First-principles data

r²SCAN predicts that V_O + H near the interface of a-ZrO$_{2}$ on a-Al$_{2}$O$_{3}$ (1.9 Å from interface 1 on the amorphous Al$_{2}$O$_{3}$ side) (remark: one site in one model; the passivant doesn't stay bonded at the defect; includes a wider rearrangement of the stack; the same calculation in HSE06 missed its lab check) has a (+3/+1) charge transition level above the VBM of amorphous ZrO$_{2}$ of 2.57 eV.

HISS predicts that V_O + H near the interface of a-ZrO$_{2}$ on a-SiO$_{2}$ (0.3 Å from interface 1 on the amorphous ZrO$_{2}$ side) (remark: one site in one model; a metastable level in HSE06; the glass itself may hold the carrier; the same calculation in HSE06 missed its lab check) has a (+1/0) charge transition level above the VBM of amorphous ZrO$_{2}$ of 5.15 eV.